According to r2SCAN, CeRuSi2 [P2_1/m] has a Ru–Si nearest-neighbor distance of 2.35 Å and a Ce–Si nearest-neighbor distance of 2.99 Å.
At the r²SCAN+rVV10 level, C18H15IO2S [P21] shows a C–H nearest-neighbor distance of 1.08 Å, a C–O nearest-neighbor distance of 1.22 Å, a nearest-neighbour spacing d(C–C) of 1.36 Å, a C–S nearest-neighbor distance of 1.72 Å and a C–I nearest-neighbor distance of 2.10 Å.